Calculated properties

Compound  Symmetry  System  Functional  Result
CdI2-type Br₂Fe  -  isolated sheet, 4 layers  rVV10  mean nearest-neighbour distance 2.639 Å; thickness t measured between outermost atomic centres 21.60 Å; average spacing between adjacent layers 6.189 Å
TiPtGe2  Pmn21  (100) surface, 5.5 Å film  PBEsol  mean nearest-neighbour distance 2.540 Å; extent of the slab's atomic coordinates along the surface normal 4.225 Å; shortest nearest-neighbor distance 2.449 Å